Computed values

MACE-MPA-0 (machine-learned potential) gives Fe1 Ni2 Pt1 in #25 a formation energy of -0.2 eV/atom.
PBEsol predicts that CaSrSn2Se6 in P4/mmm has a formation energy of -0.6 eV/atom.
PBE gives Ta1 Ti1 in #123 a formation energy of 0.1 eV/atom.
RPBE predicts that ordered PtGe$_{0.5}$Si$_{0.5}$ in #26 (remark: doubtful: it includes the strain energy of another functional's geometry) has a formation energy of -0.5 eV/atom.
PBE predicts that As2 In3 Sb1 in #44 (remark: doubtful: it includes the strain energy of another functional's geometry) has a formation energy of -0.2 eV/atom.
SCAN predicts that Al1 Cu6 Sn1 in #25 (remark: doubtful: it includes the strain energy of another functional's geometry) has a formation energy of -0.1 eV/atom.
PBE gives Cd3Se2Te in P-3m1 a formation energy of -0.4 eV/atom.
PBEsol predicts that α-CTa$_{2}$ has a formation energy of -0.7 eV/atom. Experiment gives CTa2 (P-3m1) a formation enthalpy of -210 kJ/mol, or -0.72 eV/atom (298.15 K).
PBE predicts that Cu2 Ni1 Ru1 in #160 has a formation energy of 0.1 eV/atom.
PET-OMAD-S (machine-learned potential) predicts that ordered In$_{0.5}$Ga$_{0.5}$As$_{0.5}$P$_{0.5}$ in #160 has a formation energy of -0.2 eV/atom.
r2SCAN+rVV10 predicts that Al1 O6 Sc1 Y2 in #187 has a formation energy of -3.7 eV/atom.
PBE+D3(BJ) predicts that Ag4 Na1 P2 in #166 (remark: doubtful: it includes the strain energy of another functional's geometry) has a formation energy of 0.0 eV/atom.